Computed values

Sr2EuSbO6 (P21/c)
functional: DFT (r2SCAN)
max. atomic moment: 5.91 μ_B
spontaneous magnetization: 0.48 T
energy gain of the FM state over the most stable alternative spin configuration: 2 meV per magnetic atom

Al$_2$TeSe (P$\bar{6}$m2)
functional: r2SCAN+rVV10
cell volume per atom: 28.0 Å^3/atom

CoIrSb4C6O6F26 (P1)
functional: r2SCAN+rVV10
bulk modulus: 13 GPa

In$_7$Rh$_5$ (I4mm)
functional: DFT (r2SCAN)
shear modulus μ: 37 GPa
tensile modulus: 101 GPa

Bi$_3$LaTe$_6$ (P2$_1$/m)
functional: hybrid DFT (HSE06)
ΔE$_f$: -0.64 eV/atom

Ti7Co3 (P63mc)
functional: DFT (r2SCAN)
magnetic moment: 0.00 μB per atom

CoSmAsO (P4/nmm)
functional: DFT (r2SCAN)
shear modulus μ: 56 GPa
tensile modulus: 142 GPa

Cr$_5$W$_3$ (Amm2), (101) face, without spin polarization
functional: DFT-PBEsol
surface energy per unit area: 3.60 J/m2

Ru$_7$Th$_4$Sb$_6$ (Im$\bar{3}$m), (100) face
functional: DFT (r2SCAN)
work function: 2.77 eV

Ti3CuO (Cmcm), (130) surface
functional: DFT (r2SCAN)
surface energy per unit area: 1.86 J/m2

Ba24Sn7O36(CO4) (I-4m2)
functional: hybrid DFT (HSE06)
computed E$_g$ (with SOC): 3.14 eV
calculated density: 6.07 g/cc
energy relative to competing phases: 113 meV/atom

Lu$_2$Si$_2$O$_7$ (P4$_3$2$_1$2)
functional: DFT (r2SCAN)
ε$_∞$ (r2SCAN): 3.29

BiAg (Pmma)
functional: r2SCAN+rVV10
computed bandgap energy: 0.00 eV
expt.: BiAg (phase not stated): band gap = 0 eV (a metal, no gap)

Cu$_{16}$LuLa$_{15}$O$_{48}$ (R3)
functional: r2SCAN+U
ΔE$_f$: -2.26 eV/atom

CuGd$_2$RbSe$_4$ (Cmcm)
functional: hybrid DFT (HSE06)
computed E$_g$ (direct): 1.87 eV

WGe$_2$ (Pnma)
functional: DFT (r2SCAN)
calculated density: 11.58 g/cc
energy relative to competing phases: 69 meV/atom
cohesive energy: 5.17 eV/atom
electronic DOS g(E$_F$): 0.11 per eV per atom
expt.: WGe2 (MoSi2 type, I4/mmm): density = 12.1 g/cm³ (X-ray density, Ge-rich limit of homogeneity range, X-ray powder diffraction)